- amorphous-phase InGaZnO₄, Zn atom (bonded to 4 O; 3.43 Å from the defect) at interstitial H (charge +1; as a hydroxyl; nearest metals Ga at 2.5 Å, Ga at 2.6 Å, In at 2.6 Å, Ga at 2.9 Å and Zn at 3.1 Å): r2SCAN meta-GGA (remark: not checked against measurements; a learned potential made the glass; without the cell's charged background, about 0.2 eV higher per unit of positive charge; with the core hole its sign may differ) initial-state ΔBE(Zn 1s) vs. the Zn mean in the defect-free film 0.06 eV, defect-induced initial-state shift in the Zn 1s binding energy of the same atom 0.16 eV